Computed values

LiAgHgSiSe4 in Pc
functional: PBEsol
density ρ: 5.609 g/cm³
average nearest-neighbor distance ⟨dNN⟩: 2.394 Å
unit-cell parameter a: 6.786 Å
b-axis lattice constant: 7.163 Å
c: 10.51 Å
lattice angle β of the conventional cell: 130.1 °

Sc4SbTeS2 in P2/m, #10
functional: PET-MAD-S 1.6 (machine-learned potential)
volume: 21 Å³/atom

K3ScCl6 in R-3, #148, Ti on the Sc site (TiSc), 1 out of 4
functional: PBEsol
calculated E_gap (HOMO-LUMO): 0.118 eV

Ti5IrGa2 in I4/mmm
functional: MS1
density of states within about 0.2 eV of the Fermi energy: 0.637 states/eV per atom

Ga4TeSeS2 in Pm, #6, sheet, 1 ML
functional: HSE06+D3
average nearest-neighbor distance ⟨dNN⟩: 2.393 Å
separation of the outermost nuclei along the surface normal: 5.038 Å
unit-cell parameter a: 3.757 Å
b-axis lattice constant: 6.468 Å

Cs2NbI6 in Fm-3m, #225
functional: vdW-DF3-opt1
volume: 40 Å³/atom

magnesium cyanamide in I-42d, #122, B on the C site (BC), 1 out of 8
functional: HSE06
substitution energy E_sub: 1.2 eV

Na3TlI4 in Cmmm, #65, Te on the I site (TeI) (next to 5 Na and 1 Tl), 12.5% Te-doped
functional: r2SCAN
unit-cell parameter a: 9.401 Å
b-axis lattice constant: 13.15 Å
c: 4.646 Å
mean distance between the dopant and its 6 nearest neighbours: 3.248 Å
lattice volume change on a per-atom basis: -1.567 %

UV2O6 in P-31m, #162
functional: HISS
maximum spin magnetic moment on a single atom: 1.211 μ_B

LaZn4 in Cmcm, (100) surface, 12.5 Å film
functional: HISS
remark: doubtful: it includes the strain energy of another functional's geometry
surface energy per unit area: 1.1 J/m²

Hf2ZrS3Se3 in P31m, #157, sheet, 3 layers thick
functional: rVV10
remark: doubtful
EA: 5.2 eV

La3RhSe2, (001) film, about 9 Å thick (on the ordered crystal's own axes), with Te for the outermost Se
functional: LDA
work function φ: 3.8 eV

HfTaZr in P3m1, #156
functional: PBEsol
volume: 20 Å³/atom

TaSn2SSe5 in Cm
functional: r2SCAN+D3(BJ)
unit-cell parameter a: 13.86 Å
b-axis lattice constant: 3.689 Å
c: 9.167 Å

UWB4 in Cmmm, #65, Zr on the U site (ZrU), 1 out of 4
functional: HSE12
remark: doubtful
net spin magnetic moment per cell: 5.396 μ_B

GdAuSn in P6_3mc, #186, (10-10) surface, 12.1-Å-thick slab
functional: HISS
remark: doubtful: it includes the strain energy of another functional's geometry
surface energy per unit area: 1.4 J/m²

L12 Ni3Fe in Pm-3m, Ti substituting for Fe, 25% Ti
functional: LDA
density of states within about 0.4 eV of the Fermi energy: 0.862 states/eV per atom
spin polarization near EF: -40.83 %
net spin magnetic moment per cell: 14.12 μ_B
maximum spin magnetic moment on a single atom: 2.898 μ_B

CsCuCdSe2 in C2/m, #12, neutral missing Cs atom (VCs), 30-atom supercell, elemental reference states
functional: r2SCAN+D4
remark: doubtful: it includes the strain energy of another functional's geometry
formation energy E_f: 3.5 eV

tetragonal H4NBr
functional: HSE06+D3
calculated energy band gap: 5.7 eV

PuCl3 in P63/m, neutral Pu vacancy, 24-atom cell, Cl-rich
functional: PBEsol
remark: doubtful
formation energy E_f: -1.6 eV

Cu2InAlSe4 in I-42m, #121, Tl on the In site (TlIn), 1 out of 4
functional: PBEsol
substitution energy E_sub: 0.8 eV

Sc5Si3 in P6_3/mcm, #193, Bi on the Sc site (BiSc) (15-fold site), 1 out of 20
functional: r2SCAN+SOC
remark: doubtful: it includes the strain energy of another functional's geometry
substitution energy E_sub: 2.2 eV

TiMn7In in Imm2, #44
functional: BEEF-vdW
remark: doubtful
net magnetization: 0.4 Bohr magnetons per atom

CdZn5Te6 in P3m1, neutral Te vacancy (site 5 of 6), 36-atom cell
functional: DD-RSH-CAM
calculated maximum gap around the Fermi energy: 2.159 eV
calculated E_gap (HOMO-LUMO): 2.159 eV

MgHf2Ni4Al in P-3m1, #164, (10-10) surface, 10.7-Å-thick slab
functional: PBEsol
density of states within about 0.2 eV of the Fermi energy: 0.595 states/eV per atom

LaSeO3F in P-1, #2, (1 0 0) surface, 9.2-Å-thick slab
functional: HSE06
ionisation energy: 7.9 eV

InGaSb2 in Pmn21
functional: r2SCAN+SOC
remark: doubtful: it includes the strain energy of another functional's geometry
heat of formation: -0.2 eV/atom

clinopyroxene CaZnGe2O6 in C2/c, #15, (0 0 1) surface, 7.9-Å-thick slab
functional: EV93
EA: 3.0 eV

Pt2CuIn4 in R-3m, #166, (10-11) surface, 11.0-Å-thick slab
functional: r2SCAN+SOC
density of states within about 0.2 eV of the Fermi energy: 0.392 states/eV per atom

InGeBr3 in R-3, (10-10) surface, 8.4 Å film
functional: optB88-vdW
EA: 3.6 eV

ScRuIn in I4mm, (110) surface, 11.8 Å film
functional: r2SCAN
surface energy per unit area: 1.6 J/m²

InGaPSb in P-4m2, #115, Si on the Sb site (SiSb) (next to 4 Ga), 1 out of 8
functional: r2SCAN
remark: doubtful
net spin magnetic moment per cell: 0.255 μ_B
maximum spin magnetic moment on a single atom: 0.028 μ_B